Simulation summary

PBE gives Cu1 O2 Pb1 (P4/mmm) a formation energy per atom of -0.68 eV/atom. r²SCAN gives O6 Pt1 Sr2 Te1 (I4/m) (remark: doubtful: it includes the strain energy of another functional's geometry) a formation energy per atom of -1.80 eV/atom.